First-principles data

DFT (LDA) run on perovskite BaZrO3:Al,F (1 Al_Zr + 1 F_O per 8 f.u.), minimum-energy configuration among those sampled, fully optimized, P4 symmetry, a ≤ b ≤ c in pseudocubic notation (remark: not checked against measurements; its symmetry isn't settled; includes local shifts around the defects) finished: avg. Zr polar shift ∥ a = 0.000 Å, average polar shift of Zr in the b direction = 0.000 Å, average polar displacement of Zr along c = 0.036 Å, ionic polarization calculated from formal charges = 2.6 μC cm⁻²
DFT-PBEsol run on SrZrO3 perovskite (1 Sr_Zr + 1 O vacancy per 8 f.u.), minimum-energy configuration among those sampled, fully optimized, P1 symmetry, a ≤ b ≤ c in pseudocubic notation (remark: not checked against measurements; includes local shifts around the defects) finished: avg. Zr polar shift ∥ a = 0.064 Å, average polar shift of Zr in the b direction = 0.018 Å, average polar displacement of Zr along c = 0.038 Å
DFT-PBEsol run on BaZrO3 in the perovskite structure with 1 H_i and 1 Zr-site In per 8 f.u., most stable of the arrangements considered, mechanically free, symmetry Pm, pseudocubic a, b, c from shortest to longest (remark: not checked against measurements; includes local shifts around the defects) finished: avg. Zr polar shift ∥ a = 0.005 Å, average polar shift of Zr in the b direction = 0.023 Å, average polar displacement of Zr along c = 0.000 Å, ionic polarization calculated from formal charges = 1.3 μC cm⁻²
r2SCAN+rVV10 run on SrZrO3 perovskite (1 Mg_Zr + 1 O vacancy per 8 f.u.), minimum-energy configuration among those sampled, fully optimized, P1 symmetry, a ≤ b ≤ c in pseudocubic notation (remark: not checked against measurements; includes local shifts around the defects) finished: avg. Zr polar shift ∥ a = 0.038 Å, average polar shift of Zr in the b direction = 0.014 Å, average polar displacement of Zr along c = 0.006 Å, ionic polarization calculated from formal charges = 4.5 μC cm⁻²
DFT-PBEsol run on perovskite BaZrO3 with 1 Zn for Zr and 1 O vacancy in 8 formula units, lowest arrangement found, stress-free, space group Cm, pseudocubic axes a ≤ b ≤ c (remark: not checked against measurements; includes local shifts around the defects) finished: avg. Zr polar shift ∥ a = 0.004 Å, average polar shift of Zr in the b direction = 0.004 Å, average polar displacement of Zr along c = 0.049 Å
DFT (LDA) run on perovskite SrZrO3 with 2 Bi for Sr and 1 Sr vacancy in 8 formula units, lowest arrangement found, stress-free, space group Pm, pseudocubic axes a ≤ b ≤ c (remark: not checked against measurements; includes local shifts around the defects) finished: avg. Zr polar shift ∥ a = 0.000 Å, average polar shift of Zr in the b direction = 0.023 Å, average polar displacement of Zr along c = 0.050 Å
r2SCAN+rVV10 run on perovskite SrZrO3:Ta,N (1 Ta_Zr + 1 N_O per 8 f.u.), minimum-energy configuration among those sampled, fully optimized, P1 symmetry, a ≤ b ≤ c in pseudocubic notation (remark: not checked against measurements; includes local shifts around the defects) finished: avg. Zr polar shift ∥ a = 0.002 Å, average polar shift of Zr in the b direction = 0.003 Å, average polar displacement of Zr along c = 0.012 Å